We ran GW (G₀W₀@r2SCAN) on NaZn2InTe4 (space group Pmn21) (start: r²SCAN) and found that its calculated band gap is 2.26 eV.

We ran r2SCAN+rVV10 on CrB-type CaSi and found that its calculated band gap is 0.00 eV.

We ran hybrid DFT (HSE06) on InAlO<sub>3</sub> (space group P6<sub>3</sub>/mmc, #194) and found that its calculated band gap is 4.11 eV.

We ran hybrid DFT (HSE06) on ZnMoTeO6 (space group P21212) and found that its calculated band gap is 4.34 eV.